| compound | symmetry | functional | result |
|---|---|---|---|
| LiInGa2F8 | P-3 | r2SCAN | basal-plane hole effective mass 3.2 mₑ; effective mass of holes in the c direction 15 mₑ |
| Li2NdDyO2Se2 | P4mm | r2SCAN | basal-plane hole effective mass 0.60 mₑ; effective mass of holes in the c direction 1.6 mₑ |
| C16H16NO2Ru | P-1 | r2SCAN+rVV10 | hole eff. mass (10° from a) 7.3 mₑ; hole effective mass at 12° from the b axis 39 mₑ |
| K5ThF9 | Cmc21 | r2SCAN | effective mass of holes in the c direction 38 mₑ |
| CsMnFeCl6 | P312 | r2SCAN+U+rVV10 | basal-plane hole effective mass 7.6 mₑ; effective mass of holes in the c direction 19 mₑ |
| Ac6WO12 | R-3 | r2SCAN | basal-plane hole effective mass 5.0 mₑ; effective mass of holes in the c direction 9.6 mₑ |
| Sr2CrF6 | P42/mnm | r2SCAN+U | basal-plane hole effective mass 42 mₑ |
| KAlTe2 | C2/c | r2SCAN+rVV10 | mh* along a 0.87 mₑ; effective hole mass parallel to b 0.87 mₑ |
| Pa2N3Cl | C2/m | r2SCAN+rVV10 | effective hole mass parallel to b 2.1 mₑ; hole effective mass at 13° from the c* axis 3.5 mₑ; hole eff. mass (13° from a) 5.2 mₑ |
| Sr2InZrS5 | Cmc21 | r2SCAN | effective mass of holes in the c direction 5.6 mₑ; effective hole mass parallel to b 6.9 mₑ; mh* along a 19 mₑ |
| La2ZnPtO6 | C2/m | r2SCAN | effective hole mass parallel to b 1.4 mₑ; hole eff. mass (12° from a) 2.3 mₑ; hole effective mass at 12° from the c* axis 2.5 mₑ |
| AgBi2VO6 | R3 | r2SCAN | basal-plane hole effective mass 1.5 mₑ; effective mass of holes in the c direction 7.5 mₑ |